Calculated properties

Within PBEsol on r2SCAN+rVV10 geometries, Ga/Ta-substituted SrZrO3 in the perovskite structure (1 Zr-site Ga and 1 Zr-site Ta per 8 f.u.) (lowest arrangement found, stress-free, space group P-1, pseudocubic axes a ≤ b ≤ c) (remark: not checked against measurements) is found to have an average tantalum Born charge along a of 7.10 e, a mean tantalum dynamical effective charge along the b axis of 7.20 e, an average c-axis Born charge of tantalum of 6.44 e, an average gallium Born charge along a of 3.86 e, a mean gallium dynamical effective charge along the b axis of 3.90 e and an average c-axis Born charge of gallium of 4.14 e.